DFT results

crystal	space group	system	method	remark	result
CrOCl	Pmmn	-	rVV10	-	volume per atom 16.0 Å³ per atom
GeSi5N8	Pm	S substituting for N (site 1 of 8), 1 in 24	LDA	-	a 7.763 angstrom; unit-cell parameter b 2.943 angstrom; average distance from the impurity site to the 3 nearest atoms 2.102 angstrom; lattice volume change on a per-atom basis 3.349 %
Al1 Ga1 In2 N4	P3m1	(112̄0)-oriented surface, 5.1 Å film	HSE06@PBE	-	E_vac − E_CBM 4.45 eV
VW2Si6	Fmmm	-	RPBE	doubtful: it includes the strain energy of another functional's geometry	E_f -0.35 eV atom⁻¹